Sc4Ru7Si6 (space group Im-3m)
functional: r2SCAN
real permittivity ε′ at 633 nm: 6.2
imaginary part of the dielectric constant at a wavelength of 633 nm: 22

PdB2S4O16 (space group P-1)
functional: r2SCAN+rVV10
hydrostatic pressure coefficient of the energy gap: -3.3 meV/GPa
calculated derivative of the band gap with respect to ln V: 0.08 eV
calculated logarithmic volume derivative of the minimum direct bandgap: 0.11 eV
bulk modulus of elasticity: 22.5 GPa

Mg2ZnAl (space group Pmmm)
functional: r2SCAN
mean Bader basin volume V_Bader of Mg: 6.8 Å³
mean Bader basin volume V_Bader of Zn: 28.7 Å³
mean Bader basin volume V_Bader of Al: 30.5 Å³

Ga4SbAs3 (space group P-43m)
functional: r2SCAN+rVV10
electron density-of-states effective mass: 0.045 m_0
effective density of states in the conduction band at 300 K: 2.4e+17 per cm³
CB1–CB2 separation: 1.05 eV
hole effective mass: 0.34 m_0
effective hole mass for density of states calculations: 1.1 m_0
hole effective density of states (Nv) at 300 K: 3e+19 per cm³

CsK2InCl6 (space group R3)
functional: r2SCAN+rVV10 shifted to the HSE06 gap
long-wavelength refractive index: 1.61
high-frequency dielectric constant ε∞: 2.58
index of refraction n for 589 nm light: 1.63
optical anisotropy Δn in the long-wavelength limit: 0.005
birefringence (λ = 589 nm): 0.005
V-number: 41

Ag2NiF4 (space group Pbam)
functional: r2SCAN+U shifted to the HSE06 gap
long-wavelength refractive index: 1.76
high-frequency dielectric constant ε∞: 3.09
index of refraction n for 589 nm light: 1.79
optical anisotropy Δn in the long-wavelength limit: 0.031
birefringence (λ = 589 nm): 0.030
V-number: 29

Bi2Te2S (space group R3m)
functional: r2SCAN+rVV10
occupied Te 5p band center relative to the valence band maximum: -2.14 eV
number of 3p electrons per sulfur atom in filled states: 4.6
occupied S 3p band center relative to the valence band maximum: -2.45 eV

RbBa2P5O15 (space group Pc)
functional: r2SCAN
electron density-of-states effective mass: 0.53 m_0
effective density of states in the conduction band at 300 K: 9.7e+18 per cm³
CB1–CB2 separation: 0.88 eV
hole effective mass: 46 m_0
effective hole mass for density of states calculations: 14 m_0
hole effective density of states (Nv) at 300 K: 1.4e+21 per cm³